{"formula": "Fe3Ni4", "sg": "C2/m", "xc": "PBEsol", "magnetization M [μ_B/atom]": 1.48}